Computed values

Q: What does r2SCAN+rVV10 give for the reaction Ru(tmm)(CO)3 → Ru(tmm)(CO)2* + CO* (Ru(tmm)(CO)3 = tricarbonyl(trimethylenemethane)ruthenium) at a full inhibitor layer of CF3COOH (bound by CF3COOH → C2O2F3* + ½ H2; 5.6 per nm²) on clean TiN(100) surface (slab cell with a surface area of 1.78 nm²) (remark: not checked against measurements; from a constrained structure, not a true saddle)?
A: The transition-state level, with the zero of energy at the separated reactants is 5.38 eV and the increase in TS energy caused by the inhibitor, relative to the uninhibited surface, each at its best site is 6.15 eV.

Task: estimate the DFT-LDA result for GaN (wurtzite), Sr content 25% and Ge content 25% of cation sites (zero external stress, random alloy modelled by one Ga24Sr12Ge12N48 SQS) (remark: the same calculation in r2SCAN+rVV10 missed its lab check; the gap is narrow, which makes responses unsure).
Answer: ion-clamped dielectric constant perpendicular to c 6.51 and out-of-plane optical dielectric constant (parallel to c) 6.55

Q: What does r2SCAN+rVV10 give for Si(nPr)(OMe)3 adsorbed on amorphous SiO2 with 4.1 Si-CH3 per nm² (intact molecule, surface coverage 0.69 nm^-2) (remark: one small patch, and a learned potential made the glass)?
A: The energy cost of deforming the surface to its adsorbed geometry is 0.02 eV, the adsorbate deformation energy is 0.02 eV, the adsorbate-slab interaction energy, excluding deformation energies is -0.75 eV and the nonlocal dispersion contribution to the adsorption energy is -0.49 eV.

Q: What does a collision-limit estimate on ωB97M(2)//PBE0-D3(BJ) give for the gas-phase reaction ZnCl(OCH2CF3) → ZnCl + OCH2CF3 (remark: not checked against measurements)?
A: The upper limit of log10 k∞ (k∞ in s⁻¹) at 200 °C is -22.2, the upper limit of log10 k∞ (k∞ in s⁻¹) at 300 °C is -15.1 and the upper limit of log10 k∞ (k∞ in s⁻¹) at 400 °C is -10.0.

Task: estimate the DFT (r2SCAN) result for a N–N defect pair (N_O–N_O) in sapphire (aluminium oxide) (energetically preferred configuration in each charge state) (remark: not checked against measurements).
Answer: V_rel (q = 0) 4.0 Å³, rate of change of formation energy with (001) in-plane biaxial tensile strain at charge 0 -173 meV/%, rate of change of the formation energy with uniaxial-stress tensile strain along [100], q = 0, lowest value over orientations -88 meV/% and strain derivative of the defect formation energy for uniaxial stress along [100] (tensile strain positive), charge state 0, maximum over defect orientations -26 meV/%

Task: estimate the rev-vdW-DF2 result for the reaction cyclo[CCHCHCHCHCH]* → cyclo[CCCHCHCHCH]* + H* on Al-terminated RuAl(100) (remark: not checked against measurements).
Answer: ΔE_rxn (species adsorbed separately) 0.32 eV

Q: What does HSE06 (partly with r2SCAN force constants) + T-matrix and Boltzmann transport give for a Sn substitutional on Zn (Sn_Zn) in zinc monoxide (ZnO) (1E20 defects/cc, defect charge +2, free-carrier scattering off) (remark: the same calculation in r2SCAN missed its lab check on dopants that give free carriers; the defect's scattering is probably a little low; the change in the bonds probably reaches beyond the atoms calculated)?
A: The ⟨τph-def⁻¹⟩ at 1.5 THz is 2.7 ns⁻¹, the ⟨τph-def⁻¹⟩ at 2 THz is 13 ns⁻¹, the ⟨τph-def⁻¹⟩ at 3 THz is 51 ns⁻¹ and the ⟨τph-def⁻¹⟩ at 4 THz is 47 ns⁻¹.

Q: What does scalar-relativistic r2SCAN give for the Be–Cu pair (neutral atoms, isolated) (most stable electronic state found)?
A: The E_HOMO at R = 0.35 Å is -5.15 eV, the E_HOMO at R = 0.4 Å is -5.09 eV, the E_HOMO at R = 0.45 Å is -5.01 eV, the E_HOMO at R = 0.5 Å is -4.91 eV, the E_HOMO at R = 0.6 Å is -4.70 eV and the E_HOMO at R = 0.7 Å is -4.11 eV.

Task: estimate the r2SCAN+rVV10 result for a free-standing (010) film of 4 cation layers cut from polar orthorhombic (Pca21) HfO2 (polar axis c, in-plane lattice relaxed, with areas as cut, bare) (remark: not checked against measurements).
Answer: lower principal in-plane strain from the bulk's lattice (positive if tensile) -0.98 %, higher principal in-plane strain from the bulk's lattice (positive if tensile) 1.78 % and energy gained by relaxing the in-plane lattice 11.1 meV per cation

Q: What does DFT (PBEsol) give for a single Cu adatom on Ru(0001) with Bi in a quarter of its top layer (remark: the clean slab's structure differs between functionals; the added element's arrangement is assumed)?
A: The shortest interatomic distance to Ru at the top of the lowest hopping barrier is 2.34 Å, the adatom z coordinate at the saddle point of the easiest hop, with the clean surface's topmost atom at z = 0 is 1.25 Å, the QTAIM (Bader) charge at the saddle point of the lowest-barrier hop is 0.01 e and the absolute value of the Hirshfeld-projected spin moment on the adatom, easiest-hop TS is 0.00 μ_B.

Task: estimate the scalar-relativistic MP2 result for the Xe–Pt pair (neutral atoms, isolated) (lowest-lying state found, classical elastic scattering, repulsive part of the interaction, vs. relative kinetic energy) (remark: not checked against measurements).
Answer: transport cross-section σtr at E = 100 eV 5.77 Å², transport cross-section σtr at E = 300 eV 3.88 Å², transport cross-section σtr at E = 1000 eV 2.28 Å² and transport cross-section σtr at E = 3000 eV 1.27 Å²

Task: estimate the scalar-relativistic r2SCAN result for the F–Zn pair (neutral atoms, isolated) (state: lowest found, energy reference: free atoms) (remark: not checked against measurements).
Answer: interaction energy at a separation of 1 Å 34.88 eV, interaction energy at a separation of 1.1 Å 18.61 eV, interaction energy at a separation of 1.2 Å 8.851 eV, interaction energy at a separation of 1.3 Å 3.129 eV, interaction energy at a separation of 1.4 Å -0.130 eV and interaction energy at a separation of 1.5 Å -1.903 eV